compound & symmetry & system & theory & remark & result \\
\hline
4H-SiC & P63mc & Se on C's site, 4H polytype, hexagonal (h) C site, neutral, averaged over directions & r²SCAN + T-matrix and Boltzmann transport & this method missed its lab check & lattice thermal conductivity at 300 K (1e17 defects/cm³) 426 W/(m K); lattice thermal conductivity at 300 K (1e18 defects/cm³) 407 W/(m K); lattice thermal conductivity at 300 K (1e19 defects/cm³) 318 W/(m K); lattice thermal conductivity at 300 K (1e20 defects/cm³) 168 W/(m K) \\
indium gallium zinc oxide (ZnInGaO4) & R3m & magnesium in an interstitial position (Mg_i), ordered model, q = +2, n_def = 1×10²⁰ cm⁻³, without phonon-carrier scattering & HSE06 (partly with r²SCAN force constants) + T-matrix and Boltzmann transport & the same calculation in r2SCAN missed its lab check on dopants that give free carriers; the defect's scattering is probably a little low; the real, disordered material conducts heat much less well & lattice thermal conductivity at 300 K (perpendicular to c) 21.6 W/(m K); lattice thermal conductivity at 300 K (along c) 16.9 W/(m K) \\